DFT results

Co3Ti3GeSi2 (space group P-62m); MACE-MPA-0 (machine-learned potential); volume 13.3 Å³/atom